Sb/graphene (single adatom) by r2SCAN+rVV10 → adatom–C bond length (shortest) at the lowest-barrier diffusion transition state 3.69 Å, saddle-point height over the outermost atom of the clean surface, lowest-energy hopping path 3.62 Å, q_Bader at the saddle point of the easiest hop 0.02 e, adatom spin moment magnitude (Hirshfeld) at the lowest-barrier hopping saddle point 2.86 Bohr magnetons